{"compound": "interstitial O near the interface of amorphous Al2O3 on amorphous In3GaZn2O8", "system": "6.2 Å into the amorphous In3GaZn2O8 from interface 2, bonded to 1 In + 2 O at charge +2, bonded to 2 In + 1 Zn at charge -2", "method": "HSE", "remark": "one site in one model", "net spin moment (charge state +2) [μB]": 0.00, "length of the O atom's shortest bond, to O (charge state +2) [Å]": 1.415, "intrinsic atomic orbital (IAO) charge of the O atom (charge state +2) [e]": -0.02}
{"compound": "t-ZrO2 (101) slab in vacuum (P42/nmc, 6 cation layers)", "system": "indexed on a 3.6 × 3.6 × 5.2 Å cell, bare, doped with 1 Ce for Zr per 45 Å² cell, dopants in the second cation layer", "method": "LDA on r2SCAN+rVV10 geometries", "remark": "not checked against measurements", "solution energy (taking up fluorite CeO2 and giving off monoclinic ZrO2) [eV per Ce]": 0.260, "change on doping in the vacuum-level step (face near the dopants minus far face) [eV]": 0.00}
{"compound": "low-density SiO2 glass", "system": "reaction Si-O + HCl → Si-Cl + H-O of one molecule with one Si-O bond, at one 1.62 Å bond picked for a low transition state, with the attacked Si bonded to 4 O, and the leaving O to 2 Si at an angle of 129° to the bond, at the transition state", "method": "r2SCAN+rVV10", "remark": "the glass is a bond-switching model; the attacked bond doesn't fully break", "imaginary wavenumber with the rest of the glass held still [cm-1]": 376, "distance from the attacked Si to the leaving O [Å]": 1.75, "distance from the attacked Si to the molecule's Cl [Å]": 2.46, "distance from the molecule's Cl to the transferred H [Å]": 1.63, "distance from the leaving O to the transferred H [Å]": 1.14}
{"compound": "a-Ga-Zn-O (cation ratio Ga:Zn = 1:5)", "system": "O atom (bonded to 1 Ga and 2 Zn; 2.91 Å from the defect) at an O vacancy holding two H (charge +2; as one H on metal and a hydroxyl; the missing O was bonded to 1 Ga and 3 Zn; nearest metals Ga at 1.8 Å, Zn at 1.9 Å, Zn at 2.5 Å, Ga at 3.2 Å and Zn at 3.2 Å)", "method": "r²SCAN", "remark": "such values missed their lab check; a learned potential made the glass", "quadrupole coupling C_Q of ¹⁷O [MHz]": 3.60, "field-gradient asymmetry η": 0.35}
{"compound": "bare Ru(0001)", "system": "band of the C-H stretch of CH3 bonded to C (the 3rd highest in wavenumber of 3 such; one mode per cell) at the reacting site after the step Cu(acac)2 → Cu(acac)* + acac*, 1.0 nm² cell", "method": "r2SCAN+rVV10", "remark": "not checked against measurements; the product may have lower forms", "infrared intensity (per cell, field normal to the surface) [km/mol]": 0.8}
{"compound": "isolated slab of 8 cation layers cleaved from bulk Fm-3m fluorite CeO2 parallel to (110)", "system": "with 2 HCl taken up on each face per 42 Å² cell", "method": "r2SCAN on r2SCAN+rVV10 geometries", "remark": "not checked against measurements", "surface energy (mean of both faces, relative to the crystal and free HCl at 0 K) [J/m²]": -0.03, "energy relative to the bulk cubic (fluorite, Fm-3m) phase and free HCl at 0 K [meV per cation]": -9.6, "energy change from the bare film (per HCl taken up, negative if favorable) [eV]": -1.620}
{"compound": "transition state of the gas-phase protolysis Pt(CH3)2(cod) + PH3 → Pt(CH3)(PH2)(cod) + CH4", "system": "singlet path, step 2 of 2; cod: 1,5-cyclooctadiene", "method": "ωB97X-D3(BJ)", "H-C distance (bond that the reaction forms) [Å]": 1.55, "H-C Mayer bond order (bond that the reaction forms)": 0.39}
{"compound": "Ge(110), with one H on each top Ge atom, after replacing 2.2 H per nm² by Br", "system": "removal of one surface atom as GeBr(g), 1.36 nm² cell", "method": "HSE06//r2SCAN+rVV10", "remark": "not checked against measurements; an upper bound", "removal energy (at the easiest site found, with any ligands taken from the surface) [eV]": 4.27}
{"compound": "non-crystalline In–Ga–Zn oxide with [In]:[Ga]:[Zn] = 2:1:1", "system": "O atom (bonded to 3 In and 1 Zn; 3.64 Å from the defect) at interstitial H (charge +1; as a hydroxyl; nearest metals In at 2.5 Å, In at 2.5 Å, Ga at 2.5 Å, Ga at 2.5 Å and In at 2.9 Å)", "method": "r²SCAN", "remark": "not checked against measurements; a learned potential made the glass; without the cell's charged background, about 0.2 eV higher per unit of positive charge; with the core hole its sign may differ", "initial-state O 1s binding-energy shift (relative to its element's mean in the defect-free film) [eV]": 0.03, "initial-state O 1s binding-energy shift (relative to the same atom without the defect) [eV]": 0.15}
{"compound": "monoclinic ZrO2", "space_group": "P21/c", "system": "Cl on O's site next to Sc on Zr's site, charge -1, spin 1/2, on the O site with 3 Zr at a mean 2.09 Å, about C1 symmetry, nucleus: Zr with 7 O at 2.05 to 2.30 Å, 3.29 Å from the atom with the most spin", "method": "HSE", "remark": "hardly checked against measurements for such a metal; the orbital term is left out, and may be large; the isotropic part lacks core polarization", "axial ⁹¹Zr hyperfine coupling b (A∥ = a + 2b) [MHz]": -0.82}
{"compound": "rutile (titanium(IV) oxide)", "system": "nickel replacing titanium (Ni_Ti), net spin 2 μB at charge +2 and 1 μB at charge +1", "method": "HSE", "remark": "the same atoms are lower as another defect; the spin is unsure; one charge is never the lowest (negative U); depends on the cell's size; from an extrapolated curve; such values missed their lab check", "relaxation energy (charge +2, from the geometry of charge +1) [eV]": 1.06, "Huang Rhys factor (charge +2, from the geometry of charge +1)": 33}
{"compound": "rutile SnO2, clean (110) surface", "system": "ordered monolayer of the phosphonic acid C6H7O3P (R-PO(OH)2 → RPO3H* + H*, R = phenyl, H* on a surface anion), 4.66 molecules per nm², 2 per cell", "method": "rev-vdW-DF2", "remark": "this kind of calculation missed its lab check; sensitive to the slab's thickness; such tilts were far too large; not every molecule is bonded to the surface; protons moved, so the layer isn't quite the equation's product", "mean tilt of the tails from the surface normal [degrees]": 14}
{"compound": "SiO2 on Si0.5Ge0.5(001) strained to Si", "system": "Si atom (bonded to 3 O at 1.64 to 1.65 Å and 1 Si at 2.63 Å; 1.3 Å from the defect's centre; 3.1 Å into the amorphous SiO2 from the interface) at an O vacancy (charge 0; 3.0 Å into the amorphous SiO2 from the interface) in a stack", "method": "r2SCAN ΔSCF on HSE06 geometries", "remark": "atoms' shifts narrowly missed their lab check; one small model of the interface; the alloy is an ordered stand-in; a final state kept from drawing electrons into an empty level; the frozen core made Si's shifts 12% too large in test molecules", "core-level Si 2p binding-energy shift (relative to the same atom without the defect) [eV]": -0.71}
{"compound": "non-crystalline In–Ga–Zn oxide with [In]:[Ga]:[Zn] = 2:3:1", "system": "Ga atom (bonded to 5 O; 3.88 Å from the defect) at an O vacancy holding one H (charge +1; as H on metal; the missing O was bonded to 2 In and 2 Ga; nearest metals Ga at 1.9 Å, Ga at 2.2 Å, In at 2.4 Å, In at 2.4 Å and Zn at 3.5 Å)", "method": "LAK on r2SCAN geometries", "remark": "such values missed their lab check; a learned potential made the glass", "quadrupole coupling C_Q of ⁷¹Ga [MHz]": 19.9}
{"compound": "amorphous In-Ga oxide (In:Ga = 1:2)", "system": "Ga atom (bonded to 4 O; to 5 O without the defect; 2.08 Å from the defect) at an O vacancy (charge +2; the missing O was bonded to 1 In and 2 Ga; nearest metals Ga at 2.1 Å, In at 2.1 Å, Ga at 2.2 Å, Ga at 2.6 Å and Ga at 3.4 Å)", "method": "LAK on r2SCAN geometries", "remark": "such values missed their lab check; a learned potential made the glass", "quadrupole coupling C_Q of ⁷¹Ga [MHz]": 22.3}
{"compound": "cubic titanium(III) nitride (TiN)", "space_group": "#225", "system": "(243)-oriented surface, unreconstructed, vicinal to N-ended (111), second lowest-energy edge termination in PBEsol at midway chemical potentials, whose least coordinated atom is N with 2 neighbours, stoichiometric", "method": "GGA-PBEsol", "remark": "not checked against measurements; may include a rearrangement that the flat terrace's cell can't make", "surface energy (chemical potentials midway between the pure elements' limits) [J/m²]": 4.04}
{"compound": "a Si vacancy near the interface of Al2O3 on Si(001)", "system": "8.6 Å into the Si from interface 2, the lower (001) face of Si against Al2O3, at a site bonded to 4 Si, Fermi level at the VBM of Si, against Si", "method": "HSE", "remark": "one site in one model; a nearby site is lower; a lower state of another sort isn't counted; not checked against measurements", "formation energy (charge +2) [eV]": 4.31}
{"compound": "ordered Hf0.5Zr0.5O2", "space_group": "#7", "system": "vacancy–scandium defect pair (v_O–Sc_Hf), polar orthorhombic phase, Hf and Zr in alternate (001) planes, charge +2, spin 1/2, on the O site with 2 Hf and 1 Zr at a mean 2.11 Å, about C1 symmetry, nucleus: O with 1 Hf at 2.06 Å, 1 Sc at 2.10 Å and 1 Zr at 2.20 Å, 2.72 Å from the atom with the most spin", "method": "r2SCAN on HSE06 geometries", "remark": "the sign means little, as η is near 1", "quadrupole coupling eQVzz/h of ¹⁷O [MHz]": 0.95}
{"compound": "otherwise clean (110)-oriented InP surface", "system": "reaction In(CH3)2* → InCH3* + CH3* (decomposition of an adsorbed fragment; the group's CH3 moves to a surface In atom that is bonded to its site, and its In atom bonds to a surface In atom that is bonded to its site) at two bonded surface atoms (In-CH3 and P-In(CH3)2), 1.47 nm² cell", "method": "HSE06-D3(BJ)//r2SCAN+rVV10", "remark": "not checked against measurements; the surface rearranged as it relaxed", "reaction energy [eV]": 0.06}
{"compound": "non-crystalline In–Ga–Zn oxide with [In]:[Ga]:[Zn] = 2:1:2", "system": "O atom (bonded to 2 In and 2 Zn; 3.54 Å from the defect) at an O vacancy with one H 2.2 Å away (charge -1; as H on metal; the missing O was bonded to 3 In and 1 Ga; the metals nearest to the vacant site are Ga at 1.6 Å, In at 2.2 Å, In at 2.5 Å, In at 2.5 Å and Ga at 3.4 Å)", "method": "HSE06 on r2SCAN geometries", "remark": "such values missed their lab check; a learned potential made the glass; it may ionize in a larger cell; metals trap two of the electrons, and in HSE06 such forms are almost never as stable as charge +1; the sign means little, as η is near 1", "quadrupole coupling C_Q of ¹⁷O [MHz]": -2.37}
{"compound": "In2O3(111) (bixbyite, clean surface)", "system": "C atom (bonded to H and 2 C; one of 5 alike) of intact adsorbed aniline, coverage 0.56 per nm²", "method": "PBEsol ΔSCF on r2SCAN+rVV10 geometries", "remark": "not checked against measurements", "core-level C 1s binding-energy shift (relative to C bonded to H and 2 C in gaseous aniline, a mean over 5 such atoms) [eV]": 0.33}
{"compound": "F interstitial in 10:1:1 (In:Ga:Zn) amorphous In-Ga-Zn oxide", "system": "mean over sites", "method": "HSE06 (relaxed in HSE06) + transition-state theory with r2SCAN prefactors", "remark": "a learned potential made the glass; not checked against measurements; a lower hop is often missed; one hop doesn't show how mobile it is", "log10 of the lowest-barrier hop's rate per second (charge -1, F moves to another place, at 100 °C)": -2.6, "log10 of the lowest-barrier hop's rate per second (charge -1, F moves to another place, at 250 °C)": 1.8, "log10 of the lowest-barrier hop's rate per second (charge -1, F moves to another place, at 400 °C)": 4.3}
{"compound": "P42/nmc-phase Hf0.5Zr0.5O2 whose cation sites are 6.25% Sc and whose anion sites are 3.12% Cl", "system": "stress-free, one quasi-random Hf15Zr15Sc2O62Cl2 cell", "method": "DFT-LDA", "remark": "the same calculation in r2SCAN+rVV10 missed its lab check; the tetragonal cell is distorted, and is tetragonal only on average", "energy relative to the polar Pca21 phase [meV per formula unit]": 35.9}
{"compound": "(001)-oriented monoclinic HfO2 between (001)-oriented TaN electrodes", "system": "N atom (bonded to 5 Ta at 2.02 to 2.46 Å; 3.5 Å from the defect's centre; in the electrode's outer plane) at Al on Hf's site (3.2 Å into the monoclinic HfO2(001) from the electrode's outer plane) in a stack", "method": "r2SCAN ΔSCF", "remark": "atoms' shifts narrowly missed their lab check; one small model of the interface; the stack has a lower, rebuilt form; includes a wider rearrangement of the stack; atoms move off their sites", "core-level N 1s binding energy (from the Fermi level, calibrated to one measured line) [eV]": 397.69, "core-level N 1s binding-energy shift (relative to the mean line inside the electrode without the defect) [eV]": -0.02}